PBEsol at r2SCAN's lattice gives the Bi_Si-Cᵢ associate in diamond cubic Si (space group Fd-3m, no. 227) (charge +1, Cs symmetry, local vibrational mode: the 3rd highest of 3, mostly of atoms other than the defect's C) a harmonic frequency calculated in the 64-atom host supercell with one k-point of 530 cm⁻¹.